DFT results

tetragonal MoO6V2 in P42/mnm
functional: v2-sregTM
electronic density of states near the Fermi level (within about 0.4 eV): 0.609 states/eV per atom

orthorhombic As4AuCu3La2 in C222, antimony substitutional on arsenic (site 3 of 3), substituted fraction x = 1/12
functional: GGA-PBEsol
electronic density of states near the Fermi level (within about 0.4 eV): 0.246 states/eV per atom

ScHf2Rh4Zn in R-3m, Cd substituting for Zn, 1 in 4
functional: HSE
electronic density of states near the Fermi level (within about 0.4 eV): 0.422 states/eV per atom

Ti6ZnBi in P-6m2, Ag substituting for Bi, 1 in 6
functional: N12
remark: doubtful: the average over energy may be far from the value at the Fermi level itself, and can even change the other way
electronic density of states near the Fermi level (within about 0.4 eV): 1.307 states/eV per atom

monoclinic CuMg11Y in C2/m, lithium substitutional on magnesium (next to 1 Cu, 9 Mg and 2 Y), doped with 2.27% lithium
functional: r²SCAN
remark: doubtful
electronic density of states near the Fermi level (within about 0.4 eV): 0.467 states/eV per atom

Sr3Ni4Sb4 in I-42m, neutral Ni-on-Sb antisite, 33-atom cell
functional: HSE
electronic density of states near the Fermi level (within about 0.4 eV): 0.439 states/eV per atom

rhombohedral Ge2HfZr in R-3m, neutral vacant germanium site, supercell of 52 atoms
functional: optB88-vdW
electronic density of states near the Fermi level (within about 0.4 eV): 0.292 states/eV per atom

Nb3AsTe3 in P63/m, Pb substituting for As, 1 in 6
functional: HSE
electronic density of states near the Fermi level (within about 0.4 eV): 0.309 states/eV per atom

monoclinic CGe6 in C2/m, arsenic substitutional on germanium (site 5 of 6), substituted fraction x = 1/24
functional: GFN1-xTB (tight binding)
electronic density of states near the Fermi level (within about 0.4 eV): 0.188 states/eV per atom

trigonal CN3Nb2Ta2 in P-3m1, oxygen substitutional on nitrogen (next to 6 Ta), doped with 8.33% oxygen
functional: HSE
electronic density of states near the Fermi level (within about 0.4 eV): 0.266 states/eV per atom

tetragonal Ru2Si2Zr in I4/mmm
functional: GGA-PBEsol
electronic density of states near the Fermi level (within about 0.4 eV): 0.465 states/eV per atom

tetragonal CaGe2Pd4 in P42/mnm
functional: MS0
electronic density of states near the Fermi level (within about 0.4 eV): 0.443 states/eV per atom

monoclinic Mo3W4 in C2/m, neutral vacant tungsten site (site 1 of 2), supercell of 28 atoms
functional: r2SCAN+D3(BJ)+SOC
electronic density of states near the Fermi level (within about 0.4 eV): 0.525 states/eV per atom

orthorhombic C2Hf3N3Ti2 in Imm2, neutral vacant titanium site (next to 4 C and 2 N), supercell of 50 atoms
functional: optB88-vdW
electronic density of states near the Fermi level (within about 0.4 eV): 0.262 states/eV per atom

tetragonal AsCu3S4 in I-42m, lead substitutional on arsenic, substituted fraction x = 1/4
functional: optB88-vdW
electronic density of states near the Fermi level (within about 0.4 eV): 0.367 states/eV per atom

rhombohedral Ag6Al in R-3, neutral silver antisite on the aluminum site, supercell of 28 atoms
functional: GGA-PBEsol
electronic density of states near the Fermi level (within about 0.4 eV): 0.276 states/eV per atom

trigonal Au3Rh2Zn4 in P-3m1, neutral rhodium antisite on the gold site (next to 6 Rh and 8 Zn), supercell of 36 atoms
functional: HSE
electronic density of states near the Fermi level (within about 0.4 eV): 0.206 states/eV per atom

monoclinic FeMn2NiPd7Pt in Cm
functional: GGA-PBEsol
electronic density of states near the Fermi level (within about 0.4 eV): 0.862 states/eV per atom
spin polarization near EF: -4.43 %
largest atomic spin magnetic moment: 3.825 μ_B
mixing energy relative to Mn2FePtNi8 and Mn2FePtPd8 in the Cm structure: 15.17 meV atom⁻¹

rhombohedral Ag2Sr3 in R-3, barium substitutional on strontium (14-fold site), doped with 5.56% barium
functional: DFT-LDA
electronic density of states near the Fermi level (within about 0.4 eV): 0.765 states/eV per atom

tetragonal C2Si2U3 in I4/mmm, neutral vacant uranium site (18-fold site), supercell of 35 atoms
functional: GGA-PBEsol
electronic density of states near the Fermi level (within about 0.4 eV): 1.603 states/eV per atom
spin polarization near EF: 23.64 %
total magnetization of the cell: 9.998 μ_B
largest atomic spin magnetic moment: 0.707 μ_B

Nb2RuPd5 in Pbam, neutral Ru-on-Nb antisite, 32-atom cell
functional: GGA-PBEsol
electronic density of states near the Fermi level (within about 0.4 eV): 0.674 states/eV per atom

orthorhombic Fe2Ni3Pt3 in F222
functional: HSEsol
remark: doubtful: the cells may be in different spin or electronic states, so their differences needn't come from the stated change
electronic density of states near the Fermi level (within about 0.4 eV): 0.244 states/eV per atom
spin polarization near EF: -30.75 %

hexagonal niobium diselenide (NbSe2) in P-6m2
functional: DFT-LDA
electronic density of states near the Fermi level (within about 0.4 eV): 0.761 states/eV per atom

rhombohedral Au6BaSi8 in R-3, germanium substitutional on silicon (6-fold site), substituted fraction x = 1/16
functional: r²SCAN
electronic density of states near the Fermi level (within about 0.4 eV): 0.341 states/eV per atom

monoclinic CoCr7Mo2Sc2 in Pm, distant dopant pair
functional: HSE
electronic density of states near the Fermi level (within about 0.4 eV): 0.618 states/eV per atom

tetragonal Al5HfNi in P4/mmm
functional: GGA-PBEsol
electronic density of states near the Fermi level (within about 0.4 eV): 0.384 states/eV per atom

cubic BaFeO3 in Pm-3m
functional: r²SCAN
electronic density of states near the Fermi level (within about 0.4 eV): 0.156 states/eV per atom
largest atomic spin magnetic moment: 3.389 μ_B

B20 nickel monosilicide, tungsten substitutional on silicon, substituted fraction x = 1/16
functional: SCAN+rVV10
electronic density of states near the Fermi level (within about 0.4 eV): 0.393 states/eV per atom

hexagonal Ga2Ir in P-62m, tin substitutional on gallium (12-fold site), substituted fraction x = 1/18
functional: r2SCAN+SOC
electronic density of states near the Fermi level (within about 0.4 eV): 0.282 states/eV per atom

rhombohedral Ag7Cu2 in R-3
functional: r2SCAN+D3(BJ)-ATM
remark: doubtful
electronic density of states near the Fermi level (within about 0.4 eV): 0.230 states/eV per atom

rhombohedral Al9SrY2 in R-3m
functional: DFT-LDA
electronic density of states near the Fermi level (within about 0.4 eV): 0.449 states/eV per atom

Zr4SnC2Se in P-6m2, neutral Se-on-C antisite, 32-atom cell
functional: HSE
remark: doubtful
electronic density of states near the Fermi level (within about 0.4 eV): 0.258 states/eV per atom